* TiGe2O6 (space group Pnnm), (010) surface: r²SCAN γ_surf 1.10 J/m²
* LaIr2Ge2 (space group P4/nmm), (001) surface: r²SCAN γ_surf 1.44 J/m²
* ordered Ge0.75Si0.25 (space group P3m1, No. 156), (20-21) slab: r²SCAN (remark: may be polar) γ_surf 1.15 J/m²
* AgHgCdTe3 (space group P-1, No. 2), (001) slab: r2SCAN+rVV10 γ_surf 0.30 J/m²
* CsZn4Ga5Se12 (space group P1), (-431) surface: r2SCAN+rVV10 γ_surf 0.58 J/m²
* SrCu2ZnSe3 (space group Pnma), (120) surface: r²SCAN (remark: perhaps lowered by a distortion) γ_surf 0.44 J/m²
* mercury titanate (HgTiO3) (space group R-3c, No. 167), (01-15) slab: r²SCAN γ_surf 0.67 J/m²
* Ti9Pt7N2 (space group Pm-3m, No. 221), (110) slab: r²SCAN γ_surf 2.19 J/m²
* CoMnSnF6 (space group R3, No. 146), (0001) slab: r²SCAN (remark: may be polar) γ_surf 0.42 J/m²
* PtGeTe (space group P2_13, No. 198), (302) slab: r²SCAN γ_surf 1.02 J/m²
* Pb15NiS32 (space group C2, No. 5), (010) slab, ISPIN = 1: r²SCAN γ_surf 0.28 J/m²
* SrCo2O4 (space group Pnma, No. 62), (111) slab, ISPIN = 1: r²SCAN γ_surf 1.61 J/m²
* lanthanum sulfide iodide (LaSI) (space group Pbca, No. 61), (100) slab: r²SCAN γ_surf 0.23 J/m²
* LiCuGaAlS4 (space group P222_1, No. 17), (110) slab: r2SCAN+rVV10 γ_surf 0.76 J/m²
* Ca3Al2Te2O12 (space group P1, No. 1), (11-1) slab: r²SCAN (remark: may be polar) γ_surf 1.44 J/m²
* Ag15Ge2P15N32 (space group I-4, No. 82), (103) slab: r²SCAN (remark: perhaps lowered by a distortion) γ_surf 1.52 J/m²